First-principles data

| Compound | Symmetry | Case | Functional | Remark | ²⁹Si isotropic hyperfine coupling constant [MHz] | Anisotropic ²⁹Si hyperfine constant b (A∥ = a + 2b) [MHz] |
|---|---|---|---|---|---|---|
| 4H-silicon carbide | - | substitutional Co on the Si site (Co(Si)), 4H polytype, charge -2, spin 3/2, on the hexagonal site of Si, about C3v symmetry, nucleus: Si with 4 C at 1.82 to 1.91 Å, 3.07 Å from the atom with the most spin, mean of 6 alike | hybrid DFT (HSE06) | the isotropic part lacks core polarization | -2.84 | -0.39 |
| diamond cubic Si | Fd-3m | C on Si's site next to interstitial H, charge 0, spin 1/2, about C3v symmetry, nucleus: Si with 4 Si at 2.35 to 2.36 Å, 5.68 Å from the atom with the most spin, mean of 3 alike | hybrid DFT (HSE06) | the isotropic part lacks core polarization | -24.3 | -2.31 |
| β-silicon nitride | - | Fe interstitial (Feᵢ), charge -2, spin 1, about Cs symmetry, nucleus: Si with 4 N at 1.80 to 1.82 Å and 1 Fe at 2.42 Å, 2.42 Å from the atom with the most spin | PBEsol on HSE06 geometries | the isotropic part lacks core polarization | 30.8 | 0.67 |
| α-quartz silica | - | B–N defect pair (B(Si)–N(O)), charge -1, spin 1/2, about C1 symmetry, nucleus: Si with 4 O at 1.58 to 1.63 Å, 3.71 Å from the atom with the most spin | r2SCAN on HSE06 geometries | the isotropic part lacks core polarization | -2.31 | -0.57 |